DFT results

zinc blende GeSi, H-on-Ge substitution, chemical potentials referenced to the elemental phases; r²SCAN with HSE06 band edges (remark: not checked against measurements); defect formation energy at mid-gap: 3.25 eV; ground-state defect charge for EF − EV = Eg/2: -1 e
rhombohedral yttrium oxide fluoride (R-3m, no. 166), In-on-Y substitution, chemical potentials referenced to the elemental phases; rev-vdW-DF2 with HSE06 band edges (remark: not checked against measurements); defect formation energy at mid-gap: 6.14 eV; ground-state defect charge for EF − EV = Eg/2: 0.00 e
Al7ScN8 (Cm, no. 8), C-on-Sc substitution, ordered compound, μi set to the pure elements; rev-vdW-DF2 with HSE06 band edges (remark: not checked against measurements); defect formation energy at mid-gap: 5.55 eV; ground-state defect charge for EF − EV = Eg/2: 1 e
AlSb (F-43m), interstitial F, with the pure elements as reservoirs; r²SCAN+rVV10 with HSE06 band edges (remark: a lower state may be missing; not checked against measurements); defect formation energy at mid-gap: -3.44 eV; ground-state defect charge for EF − EV = Eg/2: -1 e
rock salt magnesium monoxide, Pd-on-Mg substitution, chemical potentials referenced to the elemental phases; hybrid DFT (HSE06) (remark: a hybrid suits this metal reservoir poorly; not checked against measurements); defect formation energy at mid-gap: 5.75 eV; ground-state defect charge for EF − EV = Eg/2: 0.00 e; energy of formation for net charge +2 with the electron chemical potential at the VBM: 1.82 eV; energy of formation for net charge +1 with the electron chemical potential at the VBM: 3.52 eV; energy of formation for net charge 0 with the electron chemical potential at the VBM: 5.75 eV; energy of formation for net charge -1 with the electron chemical potential at the VBM: 10.01 eV
Al3YN4 (Cm, no. 8), Hf-on-Y substitution, ordered compound, μi set to the pure elements; r²SCAN with HSE06 band edges (remark: not checked against measurements); defect formation energy at mid-gap: -1.68 eV; ground-state defect charge for EF − EV = Eg/2: 1 e
Al7GaN8 (Cm, no. 8), interstitial Mg, ordered compound, μi set to the pure elements; r²SCAN with HSE06 band edges (remark: a lower state may be missing; not checked against measurements); defect formation energy at mid-gap: 4.18 eV; ground-state defect charge for EF − EV = Eg/2: 2 e
zinc-blende InP (F-43m), C on In's site, with the pure elements as reservoirs; r²SCAN+rVV10 with HSE06 band edges (remark: not checked against measurements); defect formation energy at mid-gap: 4.82 eV; ground-state defect charge for EF − EV = Eg/2: 1 e
sphalerite zinc telluride, interstitial Ni, chemical potentials referenced to the elemental phases; rev-vdW-DF2 with HSE06 band edges (remark: a lower state may be missing; not checked against measurements); defect formation energy at mid-gap: 1.63 eV; ground-state defect charge for EF − EV = Eg/2: 0.00 e
zinc-blende AlAs (F-43m), interstitial Co, with the pure elements as reservoirs; hybrid DFT (HSE06) (remark: a lower state may be missing; a hybrid suits this metal reservoir poorly; not checked against measurements); defect formation energy at mid-gap: 0.78 eV; ground-state defect charge for EF − EV = Eg/2: 1 e; energy of formation for net charge +1 with the electron chemical potential at the VBM: -0.27 eV; energy of formation for net charge 0 with the electron chemical potential at the VBM: 1.78 eV
hexagonal germanium(IV) oxide, Al-on-Ge substitution, chemical potentials referenced to the elemental phases; rev-vdW-DF2 with HSE06 band edges (remark: not checked against measurements); defect formation energy at mid-gap: -1.99 eV; ground-state defect charge for EF − EV = Eg/2: -1 e
bixbyite diindium trioxide, interstitial B, chemical potentials referenced to the elemental phases; r²SCAN with HSE06 band edges (remark: a lower state may be missing; an unsure finite-size correction; not checked against measurements); defect formation energy at mid-gap: -4.34 eV; ground-state defect charge for EF − EV = Eg/2: 3 e
wurtzite AlN (P63mc), Gd on Al's site, with the pure elements as reservoirs; hybrid DFT (HSE06) (remark: the guest's 4f shell is frozen; not checked against measurements); defect formation energy at mid-gap: 1.95 eV; ground-state defect charge for EF − EV = Eg/2: 0.00 e; energy of formation for net charge +1 with the electron chemical potential at the VBM: 1.72 eV; energy of formation for net charge 0 with the electron chemical potential at the VBM: 1.95 eV
rhombohedral diantimony tritelluride (R-3m, no. 166), Ge-on-Sb substitution, chemical potentials referenced to the elemental phases; r²SCAN+rVV10 with HSE06 band edges (remark: an unsure finite-size correction; not checked against measurements); defect formation energy at mid-gap: 0.01 eV; ground-state defect charge for EF − EV = Eg/2: -1 e
romarchite (tin(II) oxide), Ti-on-Sn substitution, chemical potentials referenced to the elemental phases; rev-vdW-DF2 with HSE06 band edges (remark: an unsure finite-size correction; not checked against measurements); defect formation energy at mid-gap: -1.76 eV; ground-state defect charge for EF − EV = Eg/2: 1 e
monoclinic gallium sesquioxide, interstitial C, chemical potentials referenced to the elemental phases; hybrid DFT (HSE06) (remark: a lower state may be missing; not checked against measurements); defect formation energy at mid-gap: 2.58 eV; ground-state defect charge for EF − EV = Eg/2: 4 e; energy of formation for net charge +4 with the electron chemical potential at the VBM: -5.87 eV; energy of formation for net charge +2 with the electron chemical potential at the VBM: -1.37 eV; energy of formation for net charge 0 with the electron chemical potential at the VBM: 5.46 eV